Computed values

formula & space group & system & functional & remark & result \\
\hline
HfO2 & Pca21 & C on O's site next to Ti on Hf's site, charge +1, spin 1/2, on the O site with 3 Hf at a mean 2.10 Å, about C1 symmetry, nucleus: O with 3 Hf at 2.12 to 2.22 Å and 1 Ti at 2.19 Å, 2.91 Å from the atom with the most spin & DD-PBE0 on HSE06 geometries & this charge is never the stable one; the electron may be partly the host's own & isotropic ¹⁷O hyperfine coupling a -7.34 MHz; axial ¹⁷O hyperfine coupling b (A∥ = a + 2b) -2.20 MHz; quadrupole coupling eQVzz/h of ¹⁷O -1.60 MHz; net spin on the atom (in its Voronoi cell) 0.017 electrons \\
HfSiO4 & I41/amd & Si on Hf's site next to Si on Hf's site, charge +3, spin 3/2, about C1 symmetry, nucleus: O with 1 Si at 1.71 Å and 1 Hf at 2.33 Å, 3.05 Å from the atom with the most spin & r2SCAN on HSE06 geometries & in a test radical the isotropic part was over 25% off the all-electron value & isotropic ¹⁷O hyperfine coupling a -33.2 MHz; axial ¹⁷O hyperfine coupling b (A∥ = a + 2b) -39.1 MHz \\
alpha-quartz silica & P3221 & Zr_{Si}–As_{Si} center, charge 0, spin 1/2, about C1 symmetry, nucleus: O with 2 Si at 1.62 to 1.63 Å, 4.22 Å from the atom with the most spin & PBEsol on HSE06 geometries & this charge is never the stable one & isotropic ¹⁷O hyperfine coupling a -3.56 MHz; axial ¹⁷O hyperfine coupling b (A∥ = a + 2b) -3.36 MHz; quadrupole coupling eQVzz/h of ¹⁷O -4.82 MHz; net spin on the atom (in its Voronoi cell) 0.019 electrons \\
sapphire (alumina) & - & Cu_{i}–C_{O} center, charge 0, spin 1/2, about C1 symmetry, nucleus: O with 4 Al at 1.85 to 2.10 Å and 1 Cu at 2.10 Å, 2.1 Å from the atom with the most spin & HSE & - & isotropic ¹⁷O hyperfine coupling a -21.3 MHz; axial ¹⁷O hyperfine coupling b (A∥ = a + 2b) -5.89 MHz; quadrupole coupling eQVzz/h of ¹⁷O 1.68 MHz; field-gradient asymmetry η 0.79; net spin on the atom (in its Voronoi cell) 0.030 electrons; net s spin on the atom (in its PAW sphere) 0.003 electrons \\
rutile titanium dioxide & P42/mnm & Re_{Ti}, charge 0, spin 3/2, about D2h symmetry, nucleus: O with 3 Ti at 1.94 to 1.99 Å, 5.45 Å from the atom with the most spin, mean of 4 alike & PBEsol on HSE06 geometries & - & isotropic ¹⁷O hyperfine coupling a -0.59 MHz; axial ¹⁷O hyperfine coupling b (A∥ = a + 2b) -0.04 MHz; quadrupole coupling eQVzz/h of ¹⁷O 0.96 MHz; net spin on the atom (in its Voronoi cell) 0.001 electrons \\
monoclinic gallium oxide & - & Li_{Ga}–Fe_{Ga} center, charge +1, spin 3, on the Ga site with 4 O at a mean 1.84 Å and the Ga site with 6 O at a mean 2.00 Å, about C1 symmetry, nucleus: O with 2 Ga at 1.89 to 2.01 Å and 1 Li at 1.92 Å, 3.54 Å from the atom with the most spin & r2SCAN on HSE06 geometries & in a test radical the isotropic part was over 25% off the all-electron value & isotropic ¹⁷O hyperfine coupling a -17.2 MHz; axial ¹⁷O hyperfine coupling b (A∥ = a + 2b) -19.1 MHz \\
wurtzite zinc oxide & P63mc & Mg_{Zn}–Ag_{Zn} center, charge 0, spin 1/2, about C1 symmetry, nucleus: O with 4 Zn at 1.98 to 2.00 Å, 3.05 Å from the atom with the most spin & DD-PBE0 on HSE06 geometries & - & isotropic ¹⁷O hyperfine coupling a -4.21 MHz; axial ¹⁷O hyperfine coupling b (A∥ = a + 2b) -2.03 MHz; quadrupole coupling eQVzz/h of ¹⁷O 0.60 MHz; net spin on the atom (in its Voronoi cell) 0.011 electrons \\
ZrSiO4 & I41/amd & F on O's site next to interstitial H, charge +1, spin 1/2, about C1 symmetry, nucleus: O with 1 Si at 1.61 Å and 2 Zr at 2.12 to 2.20 Å, 2.12 Å from the atom with the most spin & PBEsol on HSE06 geometries & this charge is never the stable one & isotropic ¹⁷O hyperfine coupling a 5.99 MHz; axial ¹⁷O hyperfine coupling b (A∥ = a + 2b) -2.04 MHz; quadrupole coupling eQVzz/h of ¹⁷O 2.55 MHz; net spin on the atom (in its Voronoi cell) 0.036 electrons \\
cassiterite (tin dioxide) & - & Ni_{Sn}, charge +1, spin 1/2, about C2v symmetry, nucleus: O with 1 Ni at 1.85 Å and 2 Sn at 2.11 Å, 3.78 Å from the atom with the most spin & PBEsol on HSE06 geometries & - & isotropic ¹⁷O hyperfine coupling a 0.00 MHz; axial ¹⁷O hyperfine coupling b (A∥ = a + 2b) 7.05 MHz; net spin on the atom (in its Voronoi cell) 0.070 electrons \\
α-quartz GeO2 & P3121 & F on O's site next to interstitial H, charge +1, spin 1/2, about C1 symmetry, nucleus: O with 2 Ge at 1.75 to 1.76 Å, 1.76 Å from the atom with the most spin & DD-PBE0 on HSE06 geometries & this charge is never the stable one & isotropic ¹⁷O hyperfine coupling a -43.0 MHz; axial ¹⁷O hyperfine coupling b (A∥ = a + 2b) -20.1 MHz; quadrupole coupling eQVzz/h of ¹⁷O -6.79 MHz; net spin on the atom (in its Voronoi cell) 0.108 electrons \\
HfZrO4 & Pc & Pt on Hf's site, polar orthorhombic phase, Hf and Zr in alternate (001) planes, charge -3, spin 1/2, about C1 symmetry, nucleus: O with 1 Hf at 1.99 Å, 1 Zr at 2.07 Å and 1 Pt at 2.26 Å, 2.26 Å from the atom with the most spin & r2SCAN on HSE06 geometries & this charge is never the stable one; in a test radical the isotropic part was over 25% off the all-electron value & isotropic ¹⁷O hyperfine coupling a -101 MHz; axial ¹⁷O hyperfine coupling b (A∥ = a + 2b) -22.6 MHz \\
zinc-blende InP & F-43m & O on P's site next to Si on In's site, charge +1, spin 1/2, about Cs symmetry, nucleus: O with 1 Si at 1.62 Å and 1 In at 2.27 Å, part of the defect, 3.2 Å from the atom with the most spin & r2SCAN on HSE06 geometries & this charge is never the stable one; in a test radical the isotropic part was over 25% off the all-electron value & isotropic ¹⁷O hyperfine coupling a -120 MHz; axial ¹⁷O hyperfine coupling b (A∥ = a + 2b) -4.82 MHz \\